First-principles data

compound	case	method	remark	result
C on O's site with added H near the interface of amorphous Al2O3 on β-Ga2O3(-201)	0.8 Å into the β-Ga2O3 from interface 1	HSE06	one site in one model; the defect moves or rebonds away from this site; the passivant doesn't stay bonded at the defect; an unsure charge correction; not checked against measurements	passivation reaction energy (negative if exothermic) exchanging atoms with H2 molecules (Fermi level at mid-gap of β-Ga2O3) -0.78 eV
O vacancy with added 2 H near the interface of SiO2 on the polar faces of 4H-SiC	0.7 Å into the amorphous SiO2 from interface 2, the C face, (000-1), of 4H-SiC against SiO2	HISS	one site in one model; not checked against measurements	passivation reaction energy referenced to H2 molecules, with the Fermi level at midgap of 4H-SiC (negative = exothermic) -2.16 eV